Calculated properties

At the LDA level, the (110) surface plane of TaMn2Al (space group Fm-3m) (8.4 Å film) shows a magnetic moment of 0.7 μB per atom.
At the GGA-PBEsol level, a neutral germanium-on-silicon antisite defect (GeSi) (site 2 of 2) in ordered Ge0.25Si0.75O2 (space group C2) (24-atom cell) shows an average outward relaxation of the first-neighbor shell around the defect of 0.115 Å and a largest host-atom relaxation distance of 0.152 Å.
According to LDA, the (001) surface plane of ScAlO3 perovskite (5.0 Å film) (remark: doubtful: it includes the strain energy of another functional's geometry) has a surface energy σ of 2.2 J m⁻².
According to GGA-PBE, ordered Sc0.8Al0.2N (space group C2/m) has a lattice constant a of 10.40 Å, a lattice parameter b of 3.139 Å, a c lattice constant of 7.692 Å, a crystallographic density Dx of 4.191 g/cm³, a mean distance to the closest neighbouring atom of 2.190 Å and an average nearest-neighbor distance around Al (CN = 6) of 2.160 Å.